ZrTeO4 (C2/c), (011) facet; DFT-r2SCAN (remark: perhaps lowered by a distortion); surface energy per unit area: 0.29 J/m²
La3Cu9Zn2 (Immm); isotropic Eliashberg theory in r2SCAN; superconducting transition temperature from isotropic Eliashberg theory: 0.9 K
Pr8Ni4O17 (C2); DFT-r2SCAN; shear modulus G: 73 GPa; E-modulus: 192 GPa
Nb2SiTe4 (C2/c), spin-restricted; r2SCAN+rVV10; E_f: -0.56 eV atom⁻¹
β-MoB; DFT-PBEsol; E_f: -0.55 eV atom⁻¹ [lab value: MoB (phase not stated): formation enthalpy = -0.456 eV/atom]
ScAlN2 (Pna2_1); DFT-r2SCAN; max. k_t²: 28.9 %; d33,max: 46.3 pC/N; maximum longitudinal piezoelectric constant e33: 3.01 C/m2; max. clamped-film piezoelectric constant e31,f: 3.54 C/m2; g33,max: 153.1 mV m/N; maximum piezoelectric energy-harvesting FOM (e31,f)²/(ε_0ε_r): 65.1 GPa
TlAlSiO4 (Pnma); DFT-r2SCAN; electronic dielectric permittivity εel (r2SCAN meta-GGA): 3.13
Cs8Sb (I4/m); DFT-r2SCAN; net magnetization: 0.00 μ_B/atom
Li2In3Ge3 (Imm2), (100) facet; DFT-r2SCAN; surface energy per unit area: 0.71 J/m²
ZnAl4ON4 (R3m), temperature: 300, grain: 20; Boltzmann equation in PET-MAD, on a structure that the potential relaxed and DFT didn't; mean lattice thermal conductivity κL at 300 K (BTE, machine learning potential): 65.16 W/mK; mean lattice contribution to the thermal conductivity at 300 K with all elements monoisotopic (Boltzmann equation, machine-learnt potential): 66.89 W/mK; average phonon linewidth as a percentage of frequency at 300 K from a BTE calculation with a machine learning potential (MLP): 0.40 %; coherence fraction κC/κL at 300 K (MLIP, BTE): 2.00 %; proportion of heat-carrying phonon scattering due to 4-phonon interactions at 300 K (Peierls-Boltzmann equation, machine-learning force field): 4.0 %; phonon mean free path at 50% cumulative lattice thermal conductivity at 300 K (BTE, machine-learning potential): 73.5 nm
Ni2Be2Ga (I4/mmm); DFT-r2SCAN; E_f: -0.32 eV atom⁻¹
BeAlF5 (C2/c), temperature: 300, grain: 20; Boltzmann equation in r2SCAN; BTE-calculated mean phonon thermal conductivity κph at 300 K using the r²SCAN functional: 8.32 W/mK; lattice thermal conductivity along the least conductive direction at 300 K (BTE, r2SCAN): 4.58 W/mK; r2SCAN Boltzmann-transport lattice thermal conductivity anisotropy (highest/lowest direction) at 300 K: 2.52; mean fractional phonon linewidth at T = 300 K from r²SCAN Boltzmann transport calculations: 1.56 %; fraction of the phonon thermal conductivity carried by interband tunneling at 300 K (r2SCAN BTE): 6.23 %; direction-averaged κL (r2SCAN, 300 K, 20 nm grains): 4.9 W/mK